Calculated properties

Within DFT (PBEsol), Ir2Ni10Cu3Au (Pmmm) is found to have a volume of 11.5 Å³/atom.

Within r2SCAN meta-GGA, CaAu3Zn3 (P63/m) is found to have a volume of 18.3 Å³/atom.

Within DFT (PBEsol), Al6As5N (P31m) is found to have a volume of 20.1 Å³/atom.

Within r2SCAN meta-GGA, Na2Cd2PBi (Cm) is found to have a volume of 25.6 Å³/atom.

HgMg2Zn2SeTe4 (Cm) was studied in PET-OMat-S (machine-learned potential), where its volume equals 31.6 Å³/atom.

Within WC, K2LaBiSe4 (P2/m) is found to have a volume of 30.6 Å³/atom.

Cr2Ga2Se5S (Cm) was studied in r²SCAN+rVV10, where its volume equals 21.8 Å³/atom.

Within DFT (PBEsol), Cd2ZrScBi2 (P-4m2) is found to have a volume of 24.6 Å³/atom.

Sr2Ni2GeSi (P4mm) was studied in DFT (PBEsol), where its volume equals 22.6 Å³/atom.

Within SOGGA, LiBiS (P21/m) is found to have a volume of 23.3 Å³/atom.

Within r2SCAN meta-GGA, Ti2TaRu3 (Cmmm) is found to have a volume of 14.9 Å³/atom.

Zr2TaSe4STe (Cm) was studied in rVV10, where its volume equals 25.5 Å³/atom.

Pt3Pd2 (I4/mmm) was studied in DFT (PBEsol), where its volume equals 14.8 Å³/atom.

Fe4Pd3Ni (C2/m) was studied in r2SCAN meta-GGA, where its volume equals 13.1 Å³/atom.

W2Fe3Si (P63/mmc) was studied in DFT (PBEsol), where its volume equals 12.0 Å³/atom.

Within r²SCAN+SOC, Ti3Rh6Sn2Ge (Immm) is found to have a volume of 15.0 Å³/atom.